DFT results

PBEsol on HSE06 geometries run on wurtzite AlN (P63mc), C on N's site next to Hf on Al's site, charge -1, spin 1/2, about Cs symmetry, nucleus: Al with 4 N at 1.85 to 1.91 Å, 5.29 Å from the atom with the most spin finished: quadrupole coupling eQVzz/h of ²⁷Al = 2.24 MHz, net spin on the atom (in its Voronoi cell) = 0.013 electrons
r2SCAN on HSE06 geometries run on α-Al₂O₃ (R3̄c, #167), Hf–vacancy defect pair (HfAl–VAl), charge -3, spin 1/2, about C1 symmetry, nucleus: Al with 6 O at 1.85 to 2.01 Å, 3.62 Å from the atom with the most spin finished: quadrupole coupling eQVzz/h of ²⁷Al = -5.59 MHz, net spin on the atom (in its Voronoi cell) = 0.006 electrons